Simulation summary

crystal & functional & oxygen coverage [ML] \\
\hline
O/Ru(0001) (1.5 L O₂ at 200 K) & kinetic Monte Carlo on BEEF-vdW (VASP) & 0.45 \\
oxygen on Pt(111) at +2% strain, after 1000 L of O2 at 250 K & kinetic Monte Carlo on BEEF-vdW (Quantum ESPRESSO, lattice side: 17, runs: 4) & 0.28 \\
O/Rh(111) (3 L O₂ at 300 K) & kinetic Monte Carlo on PET-MAD (a learned potential) & 0.53 \\
oxygen on a monolayer of Pt on Ru(0001), after 10 L of O2 at 450 K & kinetic Monte Carlo on the mean of r2SCAN and BEEF-vdW & 0.00 \\
O adsorbed on monolayer Pd on Au(111) after exposure to 3 L of O₂ at 350 K & kinetic Monte Carlo on PET-MAD (a learned potential) & 0.54 \\
O/Ir(111) (10 L O₂ at 450 K) & kinetic Monte Carlo on BEEF-vdW (Quantum ESPRESSO) & 0.48 \\
O adsorbed on monolayer Pd on Ru(0001) after exposure to 1 L of O₂ at 450 K & kinetic Monte Carlo on the mean of r2SCAN and BEEF-vdW & 0.00 \\
O adsorbed on monolayer Pt on Ir(111) after exposure to 3 L of O₂ at 400 K & kinetic Monte Carlo on r2SCAN (VASP) & 0.00 \\
O/Mo(110) (30 L O₂ at 450 K) & kinetic Monte Carlo on the mean of r2SCAN and BEEF-vdW & 0.76 \\
oxygen on Ag(111), after 30 L of O2 at 400 K & kinetic Monte Carlo on BEEF-vdW (VASP) & 0.00 \\
O/Nb(110) (2 L O₂ at 600 K) & kinetic Monte Carlo on PET-MAD (a learned potential) & 0.43 \\
oxygen on W(110), after 3 L of O2 at 350 K & kinetic Monte Carlo on PET-MAD (a learned potential) & 0.55 \\